Compound; Space group; Method; Result
Cs2Pu3Se6; C2/m; r2SCAN+rVV10; absolute local spin moment on Pu including SOC 4.41 μB
Rb2BaPu2O7; I4/mmm; r2SCAN+U; absolute local spin moment on Pu including SOC 2.46 μB
NaTl3U2Te6; C2/m; r2SCAN+rVV10; "absolute local spin moment on U including SOC 2.06 μB; total m_s (with SOC) 3.85 μB per formula unit"
LiPaNS; R-3m; r²SCAN; absolute local spin moment on Pa including SOC 0.41 μB
Ta3Mn8Ga; P3m1; r²SCAN; absolute local spin moment on Ta including SOC 0.11 μB
Cs3ScU2Se6; C2/m; r2SCAN+rVV10; "absolute local spin moment on U including SOC 2.49 μB; total m_s (with SOC) 5.77 μB per formula unit"
NpSb3S6; P21/m; r2SCAN+rVV10; absolute local spin moment on Np including SOC 3.49 μB
Rb2ReClF5; I4mm; r²SCAN; absolute local spin moment on Re including SOC 1.40 μB
Ba2LaPuO6; P2_1/c; r²SCAN; absolute local spin moment on Pu including SOC 2.57 μB
CsPuBr5; P-1; r2SCAN+rVV10; "absolute local spin moment on Pu including SOC 3.81 μB; total m_s (with SOC) 3.86 μB per formula unit"
Ni3Pt4Sn; I4/mmm; r²SCAN; "absolute local spin moment on Pt including SOC 0.22 μB; total m_s (with SOC) 3.10 μB per formula unit"
K2UBr6; P-31m; r2SCAN+rVV10; "absolute local spin moment on U including SOC 1.81 μB; total m_s (with SOC) 1.88 μB per formula unit"